Simulation summary

According to MS-PBEl, AlCu (space group No. 11) (remark: doubtful: it includes the strain energy of another functional's geometry) has an E_form of -0.22 eV atom⁻¹. When AlCu (η2, C2/m) is measured, the formation enthalpy is -39.9 kJ/mol.
According to HSE06, Li4Be2SnGe (space group No. 115) has a calculated band gap Eg of 0.35 eV.
According to HSE06, an ordered Si0.5Sn0.5(001) slab (space group No. 69) (hydrogen-terminated film, 16.4 Å thick) has a VBM depth below vacuum of 4.24 eV.
According to r²SCAN, neutral interstitial hydrogen in monoclinic stannous fluoride (simulation box of 48 atoms) has a net spin magnetic moment per cell of 1 Bohr magnetons and a maximum site-projected spin moment of 0.165 Bohr magnetons.
According to LDA, substitutional cobalt on the nickel site (next to 2 Ag, 4 Cu, 4 Ni and 2 Sn) in Ni8AgCu4Sn3 (space group No. 47) (on 1 of 16 sublattice sites) has a D(E) averaged from about 0.4 eV below to about 0.4 eV above EF of 0.553 states/eV per atom.
According to BEEF-vdW, substitutional tantalum on the titanium site (site 1 of 7) in Ti13Nb3 (space group No. 38) (on 1 of 26 sublattice sites) has a D(E) averaged from about 0.4 eV below to about 0.4 eV above EF of 1.462 states/eV per atom.
At the GGA-PBEsol level, In8Se (space group No. 139) (remark: without LO-TO splitting) shows an ω_max(Γ) of 100 cm⁻¹.
At the r2SCAN+rVV10 level, Ca4Au3Zn (space group Pmm2) shows a calculated band gap Eg of 0.00 eV.